{"compound": "Zn8AgAu", "space_group": "P2/m", "method": "SevenNet-l3i5 (machine-learned potential)", "remark": "without LO-TO splitting", "highest Γ-point phonon frequency [cm-1]": 189}
{"compound": "Ga4NPAs2", "space_group": "P-42m, No. 111", "method": "DFT-HSE06", "remark": "doubtful", "calculated band gap [eV]": 0.41}
{"compound": "CsNaAsH", "space_group": "P3m1, No. 156", "method": "PET-OMat-S (machine-learned potential)", "elastic stiffness constant C44 [GPa]": 5.85, "ν_VRH": 0.257, "v_L (polycrystal) [km/s]": 2.611, "v_t (polycrystal) [km/s]": 1.494, "Debye characteristic temperature from elastic data [K]": 158.4}
{"compound": "H4PbNCl3", "space_group": "R3, No. 146", "system": "sheared by +2.25% between the [1-100] and [0001] axes", "method": "DFT-PBEsol", "strain-induced change in total energy [meV per atom]": 0.289, "stress in shear [GPa]": 0.218}
{"compound": "ordered Zn0.75Cd0.25S", "space_group": "P-43m, No. 215", "method": "DFT-PBEsol", "mean atomic volume [Å³/atom]": 20.5}
{"compound": "ScAgZnAl", "space_group": "F-43m, No. 216", "method": "DFT (LDA)", "lowest ω_opt(Γ) (< 0 if imaginary) [cm-1]": 123.8}
{"compound": "RuPSe", "space_group": "P2_1/c, No. 14", "system": "+1.5% isotropic strain within the (001) plane", "method": "DFT-r2SCAN", "lowest ω_opt(Γ) (< 0 if imaginary) [cm-1]": 135.7}
{"compound": "CsCaH2F", "space_group": "P4/mmm, No. 123", "method": "SOGGA", "lowest ω_opt(Γ) (< 0 if imaginary) [cm-1]": 92.50, "mean electronic dielectric constant ε_∞": 3.246, "direction-averaged n(0)": 1.802, "birefringence (n_e − n_o)": -0.006}
{"compound": "Rh10SnPb", "space_group": "C2/m, No. 12", "system": "uniaxial [100] strain of -2%", "method": "DFT-PBEsol", "density of states within about 0.4 eV of the Fermi energy [states/eV per atom]": 1.218, "strain-induced change in total energy [meV per atom]": 3.951, "uniaxial normal stress (compression negative) [GPa]": -4.374}
{"compound": "Al2Si2O7", "space_group": "C2/m, No. 12", "observed": "Al2Si2O7 (high-pressure phase): refractive index = 1.757 (at 589 nm, mean index, synthesised above about 100 kbar, possible OH content)", "method": "DFT-PBEsol", "lowest ω_opt(Γ) (< 0 if imaginary) [cm-1]": 13.54, "mean electronic dielectric constant ε_∞": 3.087, "direction-averaged n(0)": 1.757}
{"compound": "TiSiC2", "space_group": "R3m, No. 160", "system": "at 6 GPa", "method": "PET-OMat-S (machine-learned potential)", "mean κ_lat (T = 300 K) [W/mK]": 86.31, "300 K lattice thermal conductivity (LTC) transverse to the c axis [W/mK]": 103.7, "c-axis lattice thermal conductivity at 300 K [W/mK]": 51.55, "isotropic average of the lattice thermal conductivity tensor at 300 K in the absence of isotopic disorder [W/mK]": 93.61}
{"compound": "InGeTe2", "space_group": "R-3m, No. 166", "system": "-1.5% isotropic strain within the (0001) plane", "method": "rev-vdW-DF2", "calculated band gap [eV]": 0.00}
{"compound": "ordered Zn0.5Cd0.5I2", "space_group": "P222_1, No. 17", "method": "DFT-r2SCAN", "lowest ω_opt(Γ) (< 0 if imaginary) [cm-1]": 24.35, "mean electronic dielectric constant ε_∞": 3.919, "direction-averaged n(0)": 1.980}
{"compound": "ordered RbNa0.5Li0.5Se", "space_group": "P-4m2, No. 115", "method": "DFT-PBEsol", "lowest ω_opt(Γ) (< 0 if imaginary) [cm-1]": 58.60, "mean electronic dielectric constant ε_∞": 4.078, "direction-averaged n(0)": 2.019, "birefringence (n_e − n_o)": -0.028}
{"compound": "CsLaTe2", "space_group": "R3m, No. 160", "method": "DFT-r2SCAN", "mean atomic volume [Å³/atom]": 44.1}
{"compound": "FrPtF6", "space_group": "R-3m, No. 166", "method": "DFT-r2SCAN", "density of states within about 0.4 eV of the Fermi energy [states/eV per atom]": 0.985}